DFT results

We ran DFT-r2SCAN on GaO [No. 92] and found that its Fröhlich α (electrons) is 1.64, its E_b (electron polaron) is 111 meV, its electron-polaron mass m_pol is 1.2 mₑ, its hole–LO-phonon Fröhlich coupling α_h is 5.63 and its mean LO phonon frequency ω_LO is 66 meV.

We ran DFT-r2SCAN on BaMg2O3 [Immm] and found that its Fröhlich α (electrons) is 2.64, its E_b (electron polaron) is 154 meV, its electron-polaron mass m_pol is 0.99 mₑ, its hole–LO-phonon Fröhlich coupling α_h is 3.81, its polaron binding energy E_p (holes) is 224 meV and its m* (hole polaron) is 3.2 mₑ.

We ran DFT-r2SCAN on Cu2CdSiSe2S2 [No. 42] and found that its Fröhlich α (electrons) is 0.354, its E_b (electron polaron) is 9.8 meV, its electron-polaron mass m_pol is 0.18 mₑ, its hole–LO-phonon Fröhlich coupling α_h is 0.736, its polaron binding energy E_p (holes) is 20 meV and its mean LO phonon frequency ω_LO is 27 meV.

When TlPO3 [No. 14] is calculated with DFT-r2SCAN, the Fröhlich α (electrons) is 4.47, the E_b (electron polaron) is 135 meV, the electron-polaron mass m_pol is 1.8 mₑ, the hole–LO-phonon Fröhlich coupling α_h is 11.0 and the mean LO phonon frequency ω_LO is 28 meV.